DFT-r2SCAN run on Sr3(BO3)2 (R-3c), 300 K finished: median free path (heat carriers) = 2.1 nm, median lifetime (heat carriers) = 1.2 ps
DFT-r2SCAN run on In2(CN2)3 (R-3c), 300 K finished: median free path (heat carriers) = 59 nm, median speed (heat carriers) = 2.7 km/s, median lifetime (heat carriers) = 16 ps
DFT-r2SCAN run on Rb2USi4O12 (P-1), 300 K finished: median free path (heat carriers) = 1.2 nm, median lifetime (heat carriers) = 0.90 ps
DFT-r2SCAN run on CdP2O6 (C2/c), 300 K finished: median free path (heat carriers) = 10 nm, median lifetime (heat carriers) = 4.7 ps
r²SCAN+U run on Cu6CrO8 (Pm-3), 300 K finished: median free path (heat carriers) = 72 nm, median speed (heat carriers) = 4.3 km/s, median lifetime (heat carriers) = 15 ps
DFT-r2SCAN run on Na3Sc(BO3)2 (P21/c), 300 K finished: median free path (heat carriers) = 3.3 nm, median lifetime (heat carriers) = 1.0 ps
DFT-r2SCAN run on KScH2As2O8 (C2/c), 300 K finished: median free path (heat carriers) = 2.0 nm, median lifetime (heat carriers) = 1.3 ps
r²SCAN+U run on Ni2O(SO4) (C2/m), 300 K finished: median free path (heat carriers) = 12 nm
r²SCAN+U run on NaCoPO4 (P21/c), 300 K finished: median free path (heat carriers) = 27 nm, median lifetime (heat carriers) = 9.2 ps
r²SCAN+U run on Dy2Co(SO4)2(TeO3)2 (P-1), 300 K finished: median free path (heat carriers) = 19 nm, median lifetime (heat carriers) = 8.1 ps
DFT-r2SCAN run on Ni2W(CN)8 (I4/mcm), 300 K finished: median free path (heat carriers) = 39 nm, median lifetime (heat carriers) = 14 ps
r²SCAN+U run on Ca3Ge3Mo2O12 (Ia-3d), 300 K finished: median free path (heat carriers) = 43 nm, median speed (heat carriers) = 3.4 km/s, median lifetime (heat carriers) = 11 ps